DFT results

PW6B95-D3(BJ)//ωB97X-D3(BJ) run on gas-phase abstraction SiH(N(CH3)2)3 + CH3 → Si(N(CH3)2)3 + CH4 (remark: the same calculation in ωB97M-V missed its lab check on activation energies) finished: ΔH‡ (298 K, doublet path, vs. separated reactants) = 23.8 kJ/mol
r2SCAN-D4//ωB97X-D3(BJ) run on homogeneous gas reaction in which RhH(CO)3 oxidatively adds Si2H6 to afford RhH(SiH3)2(CO)3 (remark: the same calculation in ωB97M-V missed its lab check on activation energies) finished: enthalpy of the singlet transition state relative to the separated reactants at 298 K = 8.2 kJ/mol
PW6B95-D3(BJ)//ωB97X-D3(BJ) run on gas-phase reaction Mo(MeCp)(CO)(NO) + C6H5OH → MoH(OC6H5)(MeCp)(CO)(NO), second reactant: a molecular model of a phenolic hydroxyl; surface modeled: an oxidised carbon mask, or a resist (remark: not checked against measurements) finished: enthalpy of the singlet transition state relative to the separated reactants at 298 K = -14.6 kJ/mol
ωB97M-V//ωB97X-D3(BJ) run on exchange reaction RhH(CO)4(g) + Ga(CH3)3(g) → Rh(CH3)(CO)4(g) + GaH(CH3)2(g) (remark: not checked against measurements; a far lower saddle may exist) finished: enthalpy of the singlet transition state relative to the separated reactants at 298 K = 169.2 kJ/mol
ωB97M-V//ωB97X-D3(BJ) run on gas-phase reaction Hf(CH3O)(MeCp)2(CH3) + cyclo[OSiH2OSiH2OSiH2] → Hf(OSiH2OSiH2OSiH2OCH3)(MeCp)2(CH3), second reactant: a molecular model of a siloxane ring of three Si; surface modeled: silica (remark: not checked against measurements) finished: enthalpy of the singlet transition state relative to the separated reactants at 298 K = -6.1 kJ/mol
PBE0-D3(BJ)//ωB97X-D3(BJ) run on gas-phase formation of Ga(CH3CH2O)(C2H5)2 and C2H6 from Ga(C2H5)3 and CH3CH2OH by protonolysis (remark: the same calculation in ωB97M-V missed its lab check on activation energies) finished: enthalpy of the singlet transition state relative to the separated reactants at 298 K = 20.2 kJ/mol
PBE0-D3(BJ)//ωB97X-D3(BJ) run on gas-phase formation of Al(CH3)(NH2)2 and CH4 from Al(CH3)2(NH2) and NH3 by protonolysis (remark: the same calculation in ωB97M-V missed its lab check on activation energies) finished: enthalpy of the singlet transition state relative to the separated reactants at 298 K = 24.9 kJ/mol
ωB97M-V//ωB97X-D3(BJ) run on homogeneous gas reaction SiH2I2 + SiF2 → SiH2ISiF2I (bond insertion) (remark: this method missed its lab check on activation energies) finished: enthalpy of the singlet transition state relative to the separated reactants at 298 K = 62.1 kJ/mol
PW6B95-D3(BJ)//ωB97X-D3(BJ) run on gas-phase ligand exchange NbH3Cp2 + SiH2Cl2 → NbH2Cp2Cl + SiH3Cl (remark: not checked against measurements; part of the path wasn't followed, so the barrier may be higher) finished: enthalpy of the singlet transition state relative to the separated reactants at 298 K = 71.9 kJ/mol
ωB97M-V//ωB97X-D3(BJ) run on exchange reaction TiHCl3(g) + SiH4(g) → TiH2Cl2(g) + SiH3Cl(g) (remark: not checked against measurements; the saddle lies below the separated products) finished: enthalpy of the singlet transition state relative to the separated reactants at 298 K = 95.6 kJ/mol
PW6B95-D3(BJ)//ωB97X-D3(BJ) run on exchange reaction SiF4(g) + BCl3(g) → SiClF3(g) + BCl2F(g) (remark: not checked against measurements) finished: enthalpy of the singlet transition state relative to the separated reactants at 298 K = 108.7 kJ/mol
r2SCAN-D4//ωB97X-D3(BJ) run on gas-phase formation of NbFI4 and HF from NbF2I3 and HI by protonolysis (remark: the same calculation in ωB97M-V missed its lab check on activation energies; the saddle lies below the separated products) finished: enthalpy of the singlet transition state relative to the separated reactants at 298 K = 48.2 kJ/mol